Calculated properties

Within LDA, VHfPtSe6 (No. 156) is found to have a density of electronic states g(E) within roughly 0.2 eV on either side of the Fermi level of 0.365 states/eV per atom, a spin polarisation in the vicinity of the Fermi level of 65.49 % and a largest on-site spin moment of 1.250 μB.